Calculated properties

The Ni_Sn defect in cassiterite (SnO2) (charge -2, spin 1, about D2h symmetry, nucleus: Ni with 6 O at 2.08 to 2.09 Å, part of the defect and with the most spin) was studied in r²SCAN on HSE06 geometries (remark: not checked against measurements), where its eQV_zz/h for ⁶¹Ni equals -3.76 MHz. An ordered monolayer of the alkyne C6H10 (R-C≡CH → RCC* + ½ H2, R = butyl) on bare Al(111) (4.15 molecules per nm², 2 per cell) was studied in r²SCAN+rVV10 on rev-vdW-DF2 geometries (remark: not checked against measurements; a thicker slab binds a little more weakly), where its per-molecule reaction energy ΔE_r (from the uncoated surface and gaseous reactant, ΔE_r < 0 favorable) equals -0.75 eV. CH3CH2I(ads) → CH2CH2I(ads) + H(ads) on Ru(0001) at an I precoverage of 4.9 nm⁻² (cell cross-section 1.02 nm^2) was studied in harmonic transition-state theory on rev-vdW-DF2 (remark: this method missed its lab check on clean surfaces' barriers; an adsorbed state may be short-lived), where its log10 of the site-normalized backward rate constant in s⁻¹ at unit coverages, 300 °C equals 8.1. A Zn atom (with a share of the trapped electrons; neighbours O at 1.99, 2.03 and 2.15 Å; nearest metal Zn at 2.41 Å; 2.61 Å from the defect) at interstitial H (charge -1; as a hydroxyl; nearest metals Zn at 2.6 Å, Zn at 2.6 Å, Zn at 2.6 Å, Ga at 2.6 Å and Zn at 2.8 Å) in amorphous In-Ga-Zn oxide (In:Ga:Zn = 1:3:6) was studied in LAK ΔSCF on r²SCAN geometries (remark: not checked against measurements; a learned potential made the glass; it may ionize in a larger cell; metals trap two of the electrons, and in HSE06 such forms are almost never as stable as charge +1; includes a lasting rearrangement of the glass; without the cell's charged background, about 0.2 eV higher per unit of positive charge), where its Zn 2p XPS binding energy shift vs. the mean over Zn atoms in the defect-free film equals -0.02 eV. Rh diffusion via vacancies in Mo3Si [Pm-3n, No. 223] (substitutional on the Mo site, paired with V_Mo) was studied in RPBE on r²SCAN geometries (remark: not checked against measurements; an upper bound; activation energies built on it missed their lab check), where its migration energy along [010] equals 2.74 eV, its upper bound on the barrier to 3D long-range migration, E_m equals 2.86 eV and its peak energy of the highest impurity–vacancy exchange step, measured from the most strongly bound impurity–vacancy pair equals 1.83 eV. gaseous Mn(CF3)(CO)4 (name: tetracarbonyl(trifluoromethyl)manganese) was studied in ωB97M-V//ωB97X-D3(BJ) (remark: a ground state's spin is unsure), where its cation relaxation energy (E_relaxed − E_neutral geometry) equals -0.61 eV. the elementary step NH3(ad) → NH2(ad) + H(ad) on acac-modified Mo(110) (ligand density 2.3 nm⁻²) (1.75 nm² cell, acac: acetylacetonate) was studied in harmonic transition-state theory on r²SCAN+rVV10//rev-vdW-DF2 (remark: the same calculation in rev-vdW-DF2 missed its lab check on clean surfaces' barriers; the layer has a lower arrangement that the search missed; any barrier to entering the layer is left out), where its log10 of the reactive sticking probability at 300 °C, assuming no blocking by the layer equals 0.0. Within ωB97M-V/SMD//B3LYP-D4, the aqueous cleavage of the Ti-N bond of Ti(OOH)(OH)2-NHTi(OH)3 (a cluster model of titanium nitride in peroxide) by HF2⁻ (pathway with the entering group first bound to the metal, at 1 M etchant with 3 more explicit waters) (remark: this method missed its lab check; includes the metal's uptake of water; the metal may hold too few waters; forms with a further bridge, which can be much lower, were left out) is found to have a free energy of the pre-reaction complex with respect to the isolated reactants at 25 °C of -8.4 kJ/mol, a ΔG‡(TS1) vs. separated reactants (Ti–F formation, 25 °C) of -1.3 kJ/mol, a Gibbs free energy change from the separated reactants to the bond-intact intermediate bearing a new non-water ligand on the metal center at 25 °C of -49.4 kJ/mol and a Gibbs free energy of the product complex relative to the separated reactants at 25 °C of -116.7 kJ/mol. Within optB88-vdW//rev-vdW-DF2, the conversion of cyclo[C(CH3)CH2CH2CH2CH]* to cyclo[C(CH3)CH2CH2CHCH]* plus H* on the (210)-oriented, Si-terminated HfSi slab (axes b < c < a) (remark: the same calculation in rev-vdW-DF2 missed its lab check) is found to have an activation energy from the adsorbed reactant of 0.96 eV and a transition-state energy referenced to the vapour-phase reactant of -0.05 eV. Within r2SCAN, a Zn atom (bonded to 4 O; 2.47 Å from the defect) at interstitial H (charge +1; as a hydroxyl; nearest metals Zn at 2.4 Å, Zn at 2.5 Å, Zn at 2.5 Å, Zn at 2.6 Å and Zn at 2.8 Å) in gallium zinc oxide (amorphous, 1 Ga per 5 Zn) (remark: not checked against measurements; a learned potential made the glass; includes a lasting rearrangement of the glass; without the cell's charged background, about 0.2 eV higher per unit of positive charge; with the core hole its sign may differ) is found to have an initial-state ΔBE(Zn 1s) vs. the Zn mean in the defect-free film of -0.54 eV and an initial-state zinc 1s core-electron binding energy minus that of the same atom without the defect of 0.15 eV. Within r2SCAN, an O atom (bonded to 3 In and 1 Ga; 3.61 Å from the defect) at an O vacancy holding one H (charge +1; as H on metal; the missing O was bonded to 2 In and 2 Ga; nearest metals Ga at 1.6 Å, In at 2.2 Å, In at 2.3 Å, Ga at 2.6 Å and Ga at 3.6 Å) in indium gallium oxide (amorphous, 1 In per 1 Ga) (remark: not checked against measurements; a learned potential made the glass; without the cell's charged background, about 0.2 eV higher per unit of positive charge; with the core hole its sign may differ) is found to have an initial-state ΔBE(O 1s) vs. the O mean in the defect-free film of 0.29 eV and an initial-state oxygen 1s core-electron binding energy minus that of the same atom without the defect of -0.13 eV. An H atom (neighbours In at 1.84 Å (which has 4 O), Zn at 1.85 Å (4 O); nearest O at 2.60 and 2.61 Å) at an O vacancy holding one H (charge 0; as H on metal; the missing O was bonded to 2 In and 1 Zn; nearest metals In at 2.1 Å, Zn at 2.5 Å, In at 2.5 Å, Zn at 2.6 Å and Zn at 3.7 Å) in low-density amorphous structure of InGaZnO4 at 4.75 grams per cubic centimetre was studied in r2SCAN (remark: not checked against measurements; a learned potential made the glass; this form is never the stable one in HSE06), where its ¹H Fermi contact hyperfine coupling equals 44.7 MHz, its principal hyperfine parameter A_ii of ¹H (smallest in magnitude) equals 40.6 MHz, its principal ¹H hyperfine coupling constant of intermediate magnitude equals 41.2 MHz and its largest-magnitude principal value of the ¹H hyperfine tensor equals 52.4 MHz. Within r2SCAN, an O atom (bonded to 1 In and 2 Ga; 3.61 Å from the defect) at an O vacancy (charge 0; the missing O was bonded to 3 Ga; nearest metals Ga at 1.9 Å, Ga at 2.2 Å, Ga at 2.4 Å, Ga at 2.6 Å and Ga at 3.9 Å) in indium gallium oxide (amorphous, 1 In per 5 Ga) (remark: not checked against measurements; a learned potential made the glass; with the core hole its sign may differ) is found to have an initial-state ΔBE(O 1s) vs. the O mean in the defect-free film of 0.02 eV and an initial-state oxygen 1s core-electron binding energy minus that of the same atom without the defect of 0.18 eV. Within r2SCAN, a Ga atom (bonded to 4 O; 2.38 Å from the defect) at an O vacancy holding two H (charge +2; as one H on metal and a hydroxyl; the missing O was bonded to 4 In; nearest metals In at 2.1 Å, In at 2.2 Å, In at 2.5 Å, In at 2.6 Å and Ga at 3.6 Å) in indium gallium oxide (amorphous, 2 In per 1 Ga) (remark: not checked against measurements; a learned potential made the glass; without the cell's charged background, about 0.2 eV higher per unit of positive charge; with the core hole its sign may differ) is found to have an initial-state ΔBE(Ga 1s) vs. the Ga mean in the defect-free film of 0.17 eV and an initial-state gallium 1s core-electron binding energy minus that of the same atom without the defect of 0.49 eV. Within transition-state theory on ωB97M-V//r²SCAN+rVV10, the reaction O-Mo(NtBu)2(NMe2)* + H2O → O-Mo(NtBu)(NHtBu)(NMe2)(OH)* (addition across a double bond; following O-H* + Mo(NtBu)2(NMe2)2 → O-Mo(NtBu)2(NMe2)* + HNMe2; the grafted Mo is bonded to one O of the surface) on α-cristobalite SiO2(101) with 4.9 single silanols per nm² (1.63 nm² cell) (remark: not checked against measurements) is found to have a log10(rate/s⁻¹) per free site from the gas at 1 Torr, 100 °C of 1.9, a log10(rate/s⁻¹) per free site from the gas at 1 Torr, 200 °C of 1.8, a log10(rate/s⁻¹) per free site from the gas at 1 Torr, 300 °C of 1.8, a log10(rate/s⁻¹) per free site from the gas at 1 Torr, 400 °C of 1.8, a log k (base 10, s⁻¹) referenced to the adsorbed state, T = 100 °C of 4.9 and a log k (base 10, s⁻¹) referenced to the adsorbed state, T = 200 °C of 6.5. Within r²SCAN+rVV10//rev-vdW-DF2, Al(CH3)ClI adsorbed on Al/Cu-terminated η2-CuAl(001) (axes b < c < a) (remark: the same calculation in rev-vdW-DF2 missed its lab check) is found to have an adsorption energy (negative values indicate binding) of -2.31 eV and a formation energy relative to Al(s), CH4(g), HCl(g), HI(g) and H2(g) of -3.73 eV. A Zn atom (bonded to 4 O; 3.44 Å from the defect) at interstitial H (charge +1; as a hydroxyl; nearest metals In at 2.4 Å, In at 2.6 Å, Ga at 3.0 Å, In at 3.1 Å and In at 3.3 Å) in amorphous In-Ga-Zn-O (In:Ga:Zn = 3:2:1) was studied in r2SCAN (remark: such values missed their lab check; a learned potential made the glass), where its nuclear quadrupole coupling constant C_Q of ⁶⁷Zn equals -18.0 MHz and its EFG asymmetry parameter η equals 0.85. A surface Zn atom (bonded to 3 F and O, and to Cl of the adsorbate; 1.3 Å below the adsorbate-free surface's top heavy atom) beside reacted AlMe2Cl (split into C2H6Al (on F, O and Zn) and Cl (on Zn)) on fluorinated wurtzite ZnO(10-10), with 11.9 F per nm² (coverage 0.75 per nm²) was studied in r²SCAN ΔSCF on r²SCAN+rVV10 geometries (remark: its lab check passed, but had no case like this; the surface is metastable, as it has a lower form; other products may be lower), where its ΔE_B(Zn 2p3/2) relative to the substrate line equals 0.58 eV, its Zn 2p3/2 CLS in the initial-state approximation, relative to the substrate peak equals -0.12 eV and its screening component of the substrate-referenced zinc 2p3/2 binding-energy shift equals 0.70 eV. free-standing single layer of 1T-HfS2 with one adsorbed tin atom was studied in HSE06 (remark: depends on the cell's size; not checked against measurements), where its E_form of the neutral defect relative to bulk α-Sn equals 1.72 eV. Within LAK on r²SCAN geometries, a Zn atom (bonded to 4 O at 1.89 to 2.03 Å) (the higher in coupling of 2 such) in indium zinc oxide (amorphous, 1 In per 2 Zn) (pristine structure from quench run 7) (remark: such values missed their lab check; a learned potential made the glass; the sign means little, as η is near 1) is found to have a nuclear quadrupole coupling constant C_Q of ⁶⁷Zn of 17.2 MHz. cleavage of the Si-O bond of Si(CH3)2-O by H3PO4 in aqueous solution, ring Si(CH3)2O(SiH2O) (cluster model of a low-k organosilicate) (with 3 extra explicit water molecules and 1 M etchant, via an associative route) was studied in ωB97M-V/SMD//B3LYP-D4 (remark: this method missed its lab check), where its Gibbs free energy of activation ΔG‡ at 25 °C for the greatest climb from the reactants or any previously reached minimum equals 53.3 kJ/mol, its log10(k_Eyring/s⁻¹) per bond at 25 °C with 1 mol/L etchant equals 3.5 and its log_10 of the per-bond second-order Eyring rate constant (M⁻¹ s⁻¹) at 25 °C in the dilute limit equals 3.5. InN:Si (P63mc, [Si] = 2.0×10²¹ cm⁻³, 6.25% of In sites) (periodic neutral impurities, r2SCAN lattice of the undoped host, spin-orbit coupling neglected) was studied in LAK on r²SCAN geometries (remark: the same calculation in HSE06 missed its lab check), where its Fermi energy referenced to the VBM equals 2.142 eV, its optical band gap widening equals 2.054 eV, its m*_opt (electrons) equals 0.607 mₑ and its unscreened plasma frequency equals 2.13 eV. gaseous Sc(SiCl3)Cp2 was studied in ωB97X-D3(BJ), where its net dipole moment equals 4.21 D. Within LC-ωPBE-D3(BJ)/SMD//B3LYP-D4, the aqueous silicon oxynitride etch step in which water breaks the Si-N bond of the model cluster Si(OSiH3)2(NH2)-NHSiH3 with the help of NH3 (1 M etchant, 3 more waters treated explicitly, associative channel, distinct from the lowest-lying path found) (remark: this method missed its lab check; ωB97M-V's Si-N barriers are far below those from measured etch rates) is found to have a Gibbs free energy of activation ΔG‡ at 25 °C for the greatest climb from the reactants or any previously reached minimum of 52.0 kJ/mol. Within r2SCAN, an In atom (bonded to 6 O; 3.16 Å from the defect) at interstitial H (charge -1; as a hydroxyl; nearest metals In at 2.5 Å, In at 2.7 Å, In at 2.8 Å, In at 3.2 Å and In at 3.3 Å) in amorphous In-Ga-Zn oxide (In:Ga:Zn = 4:1:1) (remark: such values missed their lab check, which had only other elements; a learned potential made the glass; metals trap two of the electrons, and in HSE06 such forms are almost never as stable as charge +1; includes a lasting rearrangement of the glass) is found to have a ¹¹⁵In quadrupole coupling C_Q (eQV_zz/h) of -109 MHz and an EFG asymmetry parameter η of 0.46. Within r²SCAN-D4//ωB97X-D3(BJ), the reactant complex of the gas-phase ligand exchange SnH(CH3)3 + AlH3 → SnH2(CH3)2 + AlH2(CH3) (singlet) (remark: not checked against measurements) is found to have a relative enthalpy ΔH at 298 K (isolated reactants taken as zero) of -53.5 kJ/mol. A Zn atom (bonded to 5 O at 2.01 to 2.40 Å) in amorphous In-Ga-Zn oxide (In:Ga:Zn = 2:1:2) (defect-free, quenched sample 5) was studied in LAK on r²SCAN geometries (remark: such values missed their lab check; a learned potential made the glass), where its nuclear quadrupole coupling constant C_Q of ⁶⁷Zn equals 17.3 MHz. Within PBEsol, scandium-doped HfO2, monoclinic P21/c polymorph, 6.25% cation-site substitution, 1.56% of O sites vacant as compensation (-1% biaxial strain relative to the polar phase's (001) plane, lowest-energy orientation for this phase, one Hf30Sc2O63 SQS cell) (remark: not checked against measurements) is found to have a relative energy (polar Pca2_1 film = 0) of -50.0 meV per formula unit. Within PW6B95-D3(BJ)//ωB97X-D3(BJ), an intermediate of the gas-phase ligand exchange Pt(acac)2 + AlI3 → Pt(acac)I + Al(acac)I2 (singlet, with both the old and the new bonds, off the path; acac: acetylacetonate) (remark: not checked against measurements) is found to have a relative enthalpy ΔH at 298 K (isolated reactants taken as zero) of -164.7 kJ/mol. an O vacancy with added H near the interface of amorphous HfO2 on amorphous Al2O3 (0.9 Å into the amorphous Al2O3 from interface 1) was studied in r2SCAN (remark: one site in one model; not checked against measurements), where its energy gain on capture of a free H atom (positive if bound) without change of the charge state +1 equals 3.97 eV and its energy gain on capture of a free H atom (positive if bound) without change of the charge state 0 equals 2.43 eV. gaseous SiClBr3 (name: tribromochlorosilane) was studied in binary-encounter-Bethe (BEB) theory on G0W0 levels//ωB97X-D3(BJ) (remark: this method missed its lab check), where its peak electron-impact total ionization cross section (TICS) equals 18.4 Å². As_2O≡Ga• near Al2O3 on cation-terminated In0.5Ga0.5As(001) (0.5 Å into the In0.5Ga0.5As from interface 1, the upper cation-terminated (001) face of In0.5Ga0.5As against Al2O3, total charge 0, reaction: Ga-H + HF → Ga-F + H2) was studied in HISS + transition-state theory with a kT/h prefactor (remark: one path at one site in one model; not checked against measurements), where its log10(k_f/s⁻¹) with zero-point energy correction at 125 °C equals 7.7, its log10(k_f/s⁻¹) with zero-point energy correction at 400 °C equals 10.0, its log10 of the ZPE-corrected reverse rate constant in s⁻¹ at 125 °C equals -0.3 and its log10 of the ZPE-corrected reverse rate constant in s⁻¹ at 400 °C equals 5.3.